## the reaction CH3CHOH* → CH2CHOH* + H* on Ru(0001)
optB88-vdW//rev-vdW-DF2 results
remark: the same calculation in rev-vdW-DF2 missed its lab check
barrier height from the adsorbed reactant to the transition state: 0.54 eV